Compound & Space group & Functional & Remark & Enthalpy of formation [eV/atom] \\
\hline
Mg3Mn2HgTe6 & P3m1 & r2SCAN meta-GGA & not the ground state & -0.75 \\
TlGaS2 & I4/mcm, No. 140 & PBEsol+D3 & doubtful: it includes the strain energy of another functional's geometry & -0.63 \\
CaYCu2Ga4 & Amm2 & GGA-PBEsol & - & -0.49 \\
Ca3Sn2Cu2As4 & P-3m1, No. 164 & vdW-DF-cx & doubtful: it includes the strain energy of another functional's geometry & -0.70 \\
NbTa2Mo3 & Amm2, No. 38 & r2SCAN meta-GGA & - & -0.11 \\
η-Ti3N2 & R-3m & RPA@PBEsol & doubtful: it includes the strain energy of another functional's geometry & -1.49 \\
CrFe2ZnN & P4/mmm, No. 123 & MACE-MPA-0 (machine-learned potential) & - & -0.17 \\
ordered Mg0.25Hg0.25Zn0.5O & Pmm2, No. 25 & HSE06 hybrid DFT & doubtful: it includes the strain energy of another functional's geometry & -1.47 \\
CdPb3S3Se & R3m, No. 160 & HSE06 hybrid DFT & - & -0.58 \\
Cr2IrAu5 & I4/mmm, No. 139 & DFT-LDA & doubtful: it includes the strain energy of another functional's geometry & 0.25 \\
VSn3Se8 & P2/m, No. 10 & rVV10 & - & -0.35 \\
MgPbF6 & Fm-3m & mBEEF & - & -2.71 \\
Cs2Pb2Br3Cl3 & Cm & r2SCAN+SOC & - & -1.63 \\
GaMg2Ge & R3m, No. 160 & GGA-PBEsol & - & 0.02 \\
Sc2S2Se & Immm, No. 71 & PET-MAD-S 1.6 (machine-learned potential) & - & -2.13 \\
ordered In0.5Ga0.5I3 & C2, No. 5 & rVV10 & - & -0.79 \\